Computed values

a-In-Zn-O (cation ratio In:Zn = 1:3), Zn atom (bonded to 4 O at 1.94 to 2.02 Å) (the 3rd highest in coupling of 3 such), non-defective cell, melt-quench realization 4 by LAK on r²SCAN geometries (remark: such values missed their lab check; a learned potential made the glass) => ⁶⁷Zn quadrupolar coupling constant C_Q 14.3 MHz